Simulation summary

Task: estimate the MACE-MPA-0 (machine-learned potential) result for Ge substituting for Cu in delafossite LaCuO2 [R-3m] (1 in 8).
Answer: substitution energy E_sub 0.27 eV

Q: What does DFT-r2SCAN give for MgHgS2 [Cm]?
A: The me* is 0.20 m0.